{"compound": "Zn2Ti3O8", "space_group": "P4332", "system": "Ti and Zn on each other's sites, charge: 0", "method": "r2SCAN", "energy to exchange two nearby atoms [eV]": 1.37}
{"compound": "ordered TiGe₀.₇₅Si₀.₂₅", "space_group": "No. 11", "system": "one germanium and one silicon atom with their lattice sites swapped, charge: 0", "method": "r2SCAN", "energy to exchange two nearby atoms [eV]": -0.04}
{"compound": "Fe3Ge", "space_group": "Pm-3m", "system": "Fe and Ge on each other's sites, charge: 0", "method": "r2SCAN", "energy to exchange two nearby atoms [eV]": 1.81}
{"compound": "orthorhombic MgGeN₂", "system": "one germanium and one magnesium atom with their lattice sites swapped, charge: 0", "method": "r2SCAN", "energy to exchange two nearby atoms [eV]": 2.10}
{"compound": "Cu₂MgO₄", "space_group": "No. 88", "system": "one copper and one magnesium atom with their lattice sites swapped, charge: 0", "method": "r2SCAN", "energy to exchange two nearby atoms [eV]": 2.93}
{"compound": "Bi₂(SeO₃)₂(SeO₄)", "space_group": "No. 15", "system": "one oxygen and one selenium atom with their lattice sites swapped, charge: 0", "method": "r2SCAN", "remark": "ends as another defect, in which an exchanged atom lies far from the site that it was given", "energy to exchange two nearby atoms [eV]": 5.28}
{"compound": "MnCrF₅", "space_group": "No. 15", "system": "one chromium and one manganese atom with their lattice sites swapped, charge: 0", "method": "r²SCAN+U", "energy to exchange two nearby atoms [eV]": 1.21}
{"compound": "Y₂Pt", "space_group": "No. 62", "system": "one platinum and one yttrium atom with their lattice sites swapped, charge: 0", "method": "r2SCAN", "energy to exchange two nearby atoms [eV]": 3.52}
{"compound": "Sc₂Ni₂Si₃", "space_group": "No. 63", "system": "one nickel and one silicon atom with their lattice sites swapped, charge: 0", "method": "r2SCAN", "energy to exchange two nearby atoms [eV]": 0.58}
{"compound": "ZrTe₅", "space_group": "No. 63", "system": "one tellurium and one zirconium atom with their lattice sites swapped, charge: 0", "method": "r²SCAN+rVV10", "energy to exchange two nearby atoms [eV]": 2.46}
{"compound": "Sr₁₁Mg₂Si₁₀", "space_group": "No. 12", "system": "one magnesium and one strontium atom with their lattice sites swapped, charge: 0", "method": "r2SCAN", "energy to exchange two nearby atoms [eV]": 1.11}
{"compound": "CrNbF₆", "space_group": "No. 139", "system": "one chromium and one niobium atom with their lattice sites swapped, charge: 0", "method": "r²SCAN+U", "energy to exchange two nearby atoms [eV]": 1.11}